Simulation summary

## Fe7Pt (Im-3m), transition: Curie
r²SCAN linear response results
Weiss temperature from linear-response exchange parameters: 2263 K
width of the magnon spectrum calculated by linear response: 807 meV

## manganese oxide Mn₉O₁₀ (P2, No. 3), transition: Curie
r²SCAN linear response results
Weiss temperature from linear-response exchange parameters: -947 K

## strontium chromium ruthenium oxide Sr₂CrRuO₆ (Cmc2₁, No. 36), transition: Curie
r²SCAN linear response results
Weiss temperature from linear-response exchange parameters: -1065 K
width of the magnon spectrum calculated by linear response: 233 meV

## Ti-Mn-Ir compound TiMnIr₂ (Fm3̄m, No. 225), transition: Curie
r²SCAN linear response results
Weiss temperature from linear-response exchange parameters: 419 K
width of the magnon spectrum calculated by linear response: 57 meV
linear-response spin-wave stiffness constant: 142 meV Å²

## O3-lithium chromite, transition: Néel
r²SCAN linear response results
Weiss temperature from linear-response exchange parameters: -359 K
expt.: Curie-Weiss temperature = -700 K

## Lu-Fe-Co compound Lu₂Fe₃Co (R3̄m, No. 166), transition: Curie
r²SCAN linear response results
Weiss temperature from linear-response exchange parameters: 1758 K
width of the magnon spectrum calculated by linear response: 1058 meV
linear-response spin-wave stiffness constant: 775 meV Å²

## Be₂MoSi₂N₅ (P3m1, No. 156), transition: Curie
r²SCAN linear response results
Weiss temperature from linear-response exchange parameters: 540 K
width of the magnon spectrum calculated by linear response: 483 meV

## cesium cobalt scandium selenide CsCoScSe₃ (Cmcm, No. 63), transition: Néel
r²SCAN linear response results
Weiss temperature from linear-response exchange parameters: -224 K
width of the magnon spectrum calculated by linear response: 44 meV
spin-wave speed c from linear-response exchange parameters: 26.3 km/s